DFT results

HISS gives interstitial H near the orthorhombic Hf0.5Zr0.5O2(100)/amorphous Al2O3 interface (0.9 Å into the orthorhombic Hf0.5Zr0.5O2 from interface 2, bonded to 1 O at charge +1, bonded to 1 Al + 1 Hf + 1 Zr at charge -1) (remark: one site in one model; the H stays a proton, with its electrons on the stack's own atoms; the same calculation in HSE06 missed its lab check) an effective correlation energy U (charge 0) of -2.64 eV.
r2SCAN meta-GGA predicts that Cu diffusion by exchange with a vacancy in RhSi (rhodium silicide) (space group Pnma) (replacing silicon, paired with a silicon vacancy, b the shortest and c the longest axis) (remark: this method missed its lab check) has an activation energy of diffusion at a fixed vacancy concentration of 0.33 eV.
ωB97M-V/C-PCM//B3LYP-D4 gives the wet-etch step in which aqueous HF2⁻ breaks the W-O bond of the WO3 cluster model WO2(OH)-OWO2OH (pathway with the entering group first bound to the metal, at 1 M etchant with 2 more explicit waters) (remark: this method missed its lab check; includes the metal's uptake of water; the metal may hold too few waters; forms with a further bridge, which can be much lower, were left out) a Gibbs energy of the reactant complex relative to the separated reactants (25 °C) of -75.9 kJ/mol, a Gibbs energy of the first transition state relative to the separated reactants (W-F forms, 25 °C) of -72.0 kJ/mol, a Gibbs energy of the first intermediate relative to the separated reactants (with the bond whole and a new group other than water on the metal, 25 °C) of -94.3 kJ/mol, a Gibbs energy of the second transition state relative to the separated reactants (W-F forms and H transfer, 25 °C) of -99.9 kJ/mol, a Gibbs energy of the second intermediate relative to the separated reactants (with the bond whole and a new group other than water on the metal, 25 °C) of -144.4 kJ/mol and a Gibbs energy of the product complex relative to the separated reactants (25 °C) of -119.6 kJ/mol.
HSE06 on r²SCAN geometries predicts that a Zn atom (bonded to 4 O; 3.13 Å from the defect) at interstitial H (charge -1; as H on metal; nearest metals Zn at 1.7 Å, Ga at 1.7 Å, Zn at 2.7 Å, Zn at 3.0 Å and Zn at 3.1 Å) in amorphous Ga-Zn-O with Ga:Zn = 1:2 (remark: such values missed their lab check; a learned potential made the glass; usually not the lowest form at this charge) has a quadrupole coupling C_Q of ⁶⁷Zn of -14.4 MHz.
r2SCAN meta-GGA predicts that W substituting for Al at the coincidence interface of NiAl(110) with N-terminated wurtzite AlN(000-1) (most stable solute position, Γ = 1/0.93 atoms/nm², 8:11 interface supercell, twisted by 12.4°, AlN lattice strained 3.7% and -2.7%) (remark: an idealized interface, with no sites tried inside the AlN) has a shortest W-Ni distance from the solute of 2.37 Å, a shortest W-Al distance from the solute of 2.82 Å, a Bader charge of the W solute of 0.44 e and a Voronoi volume of the W solute of 12.0 Å³.
HSE06 hybrid DFT predicts that Ti_Al-Zn_Al in wurtzite AlN (space group P63mc) (charge -1, spin 1/2, about Cs symmetry, nucleus: Al with 4 N at 1.86 to 1.89 Å, 3.01 Å from the atom with the most spin, mean of 2 alike) has a quadrupole coupling eQVzz/h of ²⁷Al of -3.33 MHz, a field-gradient asymmetry η of 0.70, a net spin on the atom (in its Voronoi cell) of 0.004 electrons, a net s spin on the atom (in its PAW sphere) of 0.001 electrons, a net p spin on the atom (in its PAW sphere) of 0.001 electrons and a net d spin on the atom (in its PAW sphere) of 0.001 electrons.
transition-state theory on RPBE with r²SCAN+rVV10's prefactor gives one Mg adatom at the triangular-microfaceted B step of the Au(111) surface (remark: the same calculation in r2SCAN+rVV10 missed its lab check on barriers) a rate per path of descending the step by a hop (25 °C) of 1.5e+08 s⁻¹, a rate per path of descending the step by a hop (100 °C) of 1.1e+09 s⁻¹, a rate per path of descending the step by a hop (250 °C) of 1.1e+10 s⁻¹ and a rate per path of descending the step by a hop (400 °C) of 4e+10 s⁻¹.
optB86b-vdW on r²SCAN geometries gives Y diffusion by exchange with a vacancy in Mo2C (molybdenum carbide) (space group Pbcn) (replacing molybdenum, paired with a molybdenum vacancy, with a < c < b) (remark: not checked against measurements; activation energies built on it missed their lab check) a migration barrier (along [001]) of 3.48 eV, a upper bound on the migration barrier (in all three dimensions) of 3.61 eV and a top of the highest hop in which the guest moves (above the lowest guest-vacancy pair) of 2.98 eV.
HSE06 on r²SCAN geometries gives an O atom (bonded to 2 In and 2 Zn at 1.97 to 2.27 Å) in amorphous In-Ga-Zn oxide (In:Ga:Zn = 5:1:3) (defect-free, quenched sample 6) (remark: such values missed their lab check; a learned potential made the glass) a quadrupole coupling C_Q of ¹⁷O of 2.60 MHz.
LAK on r²SCAN geometries gives the F-43m ZnSe host with chlorine incorporated at 3.12% of the selenium lattice positions (6.9×10²⁰ cm⁻³) (periodically doped with neutral impurities, r2SCAN cell parameters from before doping, excluding SOC) (remark: the same calculation in HSE06 missed its lab check) a calculated change in the band gap (undoped host with as many electrons in jellium) of -0.006 eV.
HSE06 hybrid DFT gives a Mn_Hf center in HfSiO4 (space group I41/amd) (charge +2, spin 5/2, about Cs symmetry, nucleus: O with 1 Si at 1.66 Å, 1 Mn at 1.85 Å and 1 Hf at 2.21 Å, 1.85 Å from the atom with the most spin) a principal ¹⁷O hyperfine value (smallest in size) of -1.01 MHz, a principal ¹⁷O hyperfine value (middle in size) of -4.53 MHz, a principal ¹⁷O hyperfine value (largest in size) of 8.68 MHz and a core-polarization part of the isotropic ¹⁷O hyperfine coupling of -1.82 MHz.
LC-ωPBE-D3(BJ)/SMD//B3LYP-D4 gives the oxidation of the Si-Si bond in the SiGe cluster model SiF3-Si(GeH3)3 by aqueous H2O2 (reactants plus 3 explicit H2O, etchant conc. 1 M, multistep oxidative route) (remark: this method missed its lab check; the change with temperature is unreliable) a log10 of the Eyring rate per bond in s⁻¹ (80 °C, 1 mol/L of etchant) of -1.8.